First-principles data

Within r2SCAN+rVV10, ZrO₂ (polar orthorhombic Pca2₁) doped with Y on 6.25% of the cation sublattice and charge-balanced by vacancies on 1.56% of O sites ((111)-oriented film at -3% epitaxial strain, biaxial, one Zr₃₀Y₂O₆₃ special quasirandom structure, uniform switching through the t-phase) is found to have a volume per cation site at the transition state of 33.41 Å3 and a computed VBM–CBM gap (at the transition state) of 4.03 eV. cleavage of hydrogen from surface-bound CH₃N, with CH₂N and H both staying adsorbed, on tetragonal WSi₂(112) terminated by silicon was studied in harmonic transition-state theory on r2SCAN+rVV10//rev-vdW-DF2 (remark: the same calculation in rev-vdW-DF2 missed its lab check on barriers; the surface itself rearranges), where its log₁₀ of the forward rate constant kf (s⁻¹) at 200 °C equals -0.4, its log₁₀ of the forward rate constant kf (s⁻¹) at 300 °C equals 2.0, its log₁₀ of the forward rate constant kf (s⁻¹) at 400 °C equals 3.7 and its log10 of the reverse reaction rate per site in s⁻¹ at unit coverages and 300 °C equals 0.8.